formula & space group & expt. & functional & remark & result \\
\hline
sibirskite (CaBO$_{2}$(OH)) & - & refractive index = 1.643 (sibirskite, at 589 nm, middle principal value) & r²SCAN shifted to the HSE06 gap & - & index of refraction at 589 nm for light polarized 33° from the c-axis 1.58; refractive index for 589 nm light polarised at an angle of 54° to the a-axis 1.66; index of refraction for b-polarized light (589 nm) 1.66 \\
Nd2Fe2Si2C & C2/m & - & r²SCAN & - & net magnetic moment excluding 4f moments 0.00 μB per formula unit \\
SmRhIn2 & Cmcm & - & r²SCAN & metallic, and in good metals electrons carry most of the heat & K/G 3.12; P-wave velocity V$_{P}$ 3.83 km/s; sound velocity v$_{T}$ (shear mode) 1.82 km/s; mean acoustic wave velocity 2.04 km/s; Debye characteristic temperature 217 K; minimum phonon thermal conductivity 0.53 W/m·K \\
Co2 Ga1 La1 & R-3m, no. 166 & - & r²SCAN & - & shortest Co–Ga bond length 2.43 Å; shortest La–Co bond length 2.75 Å \\
La2PdGa8 & P4/mmm & - & r²SCAN & - & La 5d electron count per atom (filled states) 2.6; mean energy of the filled lanthanum 5d states measured from the Fermi level -2.68 eV; La 4f electron count per atom (filled states) 0.2; mean energy of the filled lanthanum 4f states measured from the Fermi level -1.46 eV; Pd 4d electron count per atom (filled states) 9.2; mean energy of the filled palladium 4d states measured from the Fermi level -4.16 eV \\
F11 Hf2 Na1 V1 & C2/m, no. 12 & - & r²SCAN+U & - & G 29.1 GPa; Young's modulus (Y) 77.0 GPa; Poisson's ratio 0.32; crystallographic density D$_{x}$ 4.94 g/cm^3; bulk modulus 68.5 GPa; universal elastic anisotropy index 6.6 \\
Cu2 Mg1 Rh1 & F-43m, no. 216 & - & r²SCAN & - & ε$_{2}$ at 0.5 eV excluding the intraband (Drude) term 41; ε$_{2}$ at 0.75 eV excluding the intraband (Drude) term 31; ε$_{2}$ at 1 eV excluding the intraband (Drude) term 30; ε$_{2}$ at 1.25 eV excluding the intraband (Drude) term 28; ε$_{2}$ at 1.5 eV excluding the intraband (Drude) term 25; ε$_{2}$ at 2 eV excluding the intraband (Drude) term 15 \\
As1 Hf1 Zr1 & Pnma, no. 62 & - & r²SCAN & - & As 4p electron count per atom (filled states) 3.7; mean energy of the filled arsenic 4p states measured from the Fermi level -4.08 eV \\
Al3 Co1 Cu1 Ni1 Zr3 & P-6, no. 174 & - & r²SCAN & - & Bader partial charge averaged over Zr sites 1.45 e; Bader partial charge averaged over Co sites -2.07 e; Bader partial charge averaged over Ni sites -3.04 e; Bader partial charge averaged over Cu sites -1.82 e; Bader partial charge averaged over Al sites 0.86 e \\
TaRh3Al2 & P4/mmm & - & r²SCAN & - & electronic DOS at the Fermi energy 0.29 per eV per atom \\
Ir7 Nb5 & Pmm2, no. 25 & - & r²SCAN & - & partial DOS of Nb 4d states at E$_{F}$ per eV and Nb atom 1.08; partial DOS of Ir 5d states at E$_{F}$ per eV and Ir atom 0.59 \\
PuP2S6 & P42/m & - & r²SCAN+rVV10 & - & effective mass of electrons 21.00 m_e \\